First-principles data

- rhombohedral K₄PbF₆ (space group R3̄c, No. 167): r²SCAN frequency of the most intense IR-active phonon 189 1/cm, maximum IR mode intensity 691 km/mol, total IR intensity 2167 km/mol, highest infrared-active longitudinal optical mode frequency 348 1/cm
- tetragonal BaWO₄ (space group I4₁/amd, No. 141): r²SCAN frequency of the most intense IR-active phonon 828 1/cm, maximum IR mode intensity 1665 km/mol, total IR intensity 3148 km/mol, highest infrared-active longitudinal optical mode frequency 913 1/cm
- monoclinic Bi₂AsS₂ (space group C2/m, No. 12): r2SCAN+rVV10 and r2SCAN frequency of the most intense IR-active phonon 109 1/cm, maximum IR mode intensity 1052 km/mol, total IR intensity 2927 km/mol, highest infrared-active longitudinal optical mode frequency 302 1/cm
- Nd2O2S (space group P-3m1): r²SCAN frequency of the most intense IR-active phonon 350 1/cm, maximum IR mode intensity 1905 km/mol, total IR intensity 3875 km/mol, highest infrared-active longitudinal optical mode frequency 533 1/cm
- trigonal Sr₃Te₂Se (space group P3̄m1, No. 164): r2SCAN+rVV10 and r2SCAN frequency of the most intense IR-active phonon 127 1/cm, maximum IR mode intensity 662 km/mol, total IR intensity 1027 km/mol, highest infrared-active longitudinal optical mode frequency 181 1/cm
- gamma-SeO₂: r2SCAN+rVV10 and r2SCAN frequency of the most intense IR-active phonon 509 1/cm, maximum IR mode intensity 363 km/mol, total IR intensity 2162 km/mol, highest infrared-active longitudinal optical mode frequency 958 1/cm
- Sr4CaTe5 (space group I4/mmm): r2SCAN+rVV10 and r2SCAN frequency of the most intense IR-active phonon 129 1/cm, maximum IR mode intensity 681 km/mol, total IR intensity 1802 km/mol, highest infrared-active longitudinal optical mode frequency 194 1/cm
- orthorhombic CaYCuSeS₂ (space group Cmcm, No. 63): r²SCAN frequency of the most intense IR-active phonon 213 1/cm, maximum IR mode intensity 785 km/mol, total IR intensity 2285 km/mol, highest infrared-active longitudinal optical mode frequency 322 1/cm
- triclinic NiW₃(PO₄)₆ (space group P1, No. 1): r2SCAN+U and HSE06 frequency of the most intense IR-active phonon 832 1/cm, maximum IR mode intensity 7427 km/mol, total IR intensity 47045 km/mol, highest infrared-active longitudinal optical mode frequency 1322 1/cm
- monoclinic InTaO₃ (space group C2/m, No. 12): r²SCAN frequency of the most intense IR-active phonon 435 1/cm, maximum IR mode intensity 919 km/mol, total IR intensity 6834 km/mol, highest infrared-active longitudinal optical mode frequency 918 1/cm
- monoclinic La₂Ti₂O₇: r²SCAN frequency of the most intense IR-active phonon 184 1/cm, maximum IR mode intensity 1740 km/mol, total IR intensity 16231 km/mol, highest infrared-active longitudinal optical mode frequency 823 1/cm
- monoclinic Rb₆Te₂O₉ (space group C2/c, No. 15): r²SCAN frequency of the most intense IR-active phonon 605 1/cm, maximum IR mode intensity 631 km/mol, total IR intensity 5151 km/mol, highest infrared-active longitudinal optical mode frequency 810 1/cm
- InGa3O6 (space group P-1): r²SCAN frequency of the most intense IR-active phonon 567 1/cm, maximum IR mode intensity 1314 km/mol, total IR intensity 6311 km/mol, highest infrared-active longitudinal optical mode frequency 779 1/cm
- triclinic Ba(O₂)F₃ (space group P1̄, No. 2): r2SCAN+rVV10 and HSE06 frequency of the most intense IR-active phonon 463 1/cm, maximum IR mode intensity 257 km/mol, total IR intensity 1588 km/mol, highest infrared-active longitudinal optical mode frequency 1672 1/cm
- monoclinic SbBO₃ (space group Cc, No. 9): r2SCAN+rVV10 and r2SCAN frequency of the most intense IR-active phonon 1250 1/cm, maximum IR mode intensity 2062 km/mol, total IR intensity 5501 km/mol, highest infrared-active longitudinal optical mode frequency 1414 1/cm
- monoclinic TmP₅ (space group P2₁/m, No. 11): r²SCAN frequency of the most intense IR-active phonon 481 1/cm, maximum IR mode intensity 171 km/mol, total IR intensity 627 km/mol, highest infrared-active longitudinal optical mode frequency 487 1/cm
- rhombohedral Y₂SeF₄ (space group R3̄m, No. 166): r²SCAN frequency of the most intense IR-active phonon 189 1/cm, maximum IR mode intensity 1167 km/mol, total IR intensity 2731 km/mol, highest infrared-active longitudinal optical mode frequency 469 1/cm
- orthorhombic K₂TiF₅ (space group Pnma, No. 62): r2SCAN+U and HSE06 frequency of the most intense IR-active phonon 472 1/cm, maximum IR mode intensity 392 km/mol, total IR intensity 2026 km/mol, highest infrared-active longitudinal optical mode frequency 640 1/cm
- orthorhombic Rb₂Ga₂P₂S₉ (space group Pmn2₁, No. 31): r2SCAN+rVV10 and r2SCAN frequency of the most intense IR-active phonon 548 1/cm, maximum IR mode intensity 615 km/mol, total IR intensity 3223 km/mol, highest infrared-active longitudinal optical mode frequency 659 1/cm
- CaIr2O6 (space group P-31m): PBEsol+U frequency of the most intense IR-active phonon 581 1/cm, maximum IR mode intensity 2185 km/mol, total IR intensity 5815 km/mol, highest infrared-active longitudinal optical mode frequency 607 1/cm
- monoclinic Rb₂HPO₄·2H₂O (space group P2₁/c, No. 14): r²SCAN frequency of the most intense IR-active phonon 2590 1/cm, maximum IR mode intensity 2787 km/mol, total IR intensity 14649 km/mol, highest infrared-active longitudinal optical mode frequency 3409 1/cm
- BaC2 (space group C2/c): r²SCAN frequency of the most intense IR-active phonon 178 1/cm, maximum IR mode intensity 273 km/mol, total IR intensity 888 km/mol, highest infrared-active longitudinal optical mode frequency 321 1/cm
- spinel ZnSc₂S₄: r²SCAN frequency of the most intense IR-active phonon 236 1/cm, maximum IR mode intensity 3055 km/mol, total IR intensity 4432 km/mol, highest infrared-active longitudinal optical mode frequency 400 1/cm
- rhombohedral Ba₃Bi₂Te₂S₄ (space group R3̄m, No. 166): r2SCAN+rVV10 and r2SCAN frequency of the most intense IR-active phonon 161 1/cm, maximum IR mode intensity 2042 km/mol, total IR intensity 5662 km/mol, highest infrared-active longitudinal optical mode frequency 266 1/cm
- monoclinic BiAsO₃ (space group P2₁/c, No. 14): r2SCAN+rVV10 and r2SCAN frequency of the most intense IR-active phonon 469 1/cm, maximum IR mode intensity 830 km/mol, total IR intensity 4373 km/mol, highest infrared-active longitudinal optical mode frequency 751 1/cm
- monoclinic C₈H₁₀K₄O₁₃ (space group C2, No. 5): r2SCAN+rVV10 and r2SCAN frequency of the most intense IR-active phonon 3463 1/cm, maximum IR mode intensity 2306 km/mol, total IR intensity 18695 km/mol, highest infrared-active longitudinal optical mode frequency 3485 1/cm
- monoclinic Bi₄V₂O₁₁ (space group Cm, No. 8): r²SCAN frequency of the most intense IR-active phonon 816 1/cm, maximum IR mode intensity 3246 km/mol, total IR intensity 20619 km/mol, highest infrared-active longitudinal optical mode frequency 959 1/cm
- orthorhombic Ba₂Nb₂TeO₁₀ (space group Pbca, No. 61): r²SCAN frequency of the most intense IR-active phonon 484 1/cm, maximum IR mode intensity 1567 km/mol, total IR intensity 13930 km/mol, highest infrared-active longitudinal optical mode frequency 886 1/cm
- monoclinic Nd₃Si₂O₈Cl (space group C2/c, No. 15): r²SCAN frequency of the most intense IR-active phonon 918 1/cm, maximum IR mode intensity 1381 km/mol, total IR intensity 9454 km/mol, highest infrared-active longitudinal optical mode frequency 1040 1/cm
- monoclinic ZnBeTe₂ (space group Cm, No. 8): r2SCAN+rVV10 and r2SCAN frequency of the most intense IR-active phonon 412 1/cm, maximum IR mode intensity 267 km/mol, total IR intensity 1063 km/mol, highest infrared-active longitudinal optical mode frequency 476 1/cm
- tetragonal Cd₃BeS₄ (space group I4̄2m, No. 121): r²SCAN frequency of the most intense IR-active phonon 471 1/cm, maximum IR mode intensity 1221 km/mol, total IR intensity 3082 km/mol, highest infrared-active longitudinal optical mode frequency 518 1/cm
- ZrSiTe4 (space group Cmc21): r2SCAN+rVV10 and r2SCAN frequency of the most intense IR-active phonon 259 1/cm, maximum IR mode intensity 330 km/mol, total IR intensity 964 km/mol, highest infrared-active longitudinal optical mode frequency 351 1/cm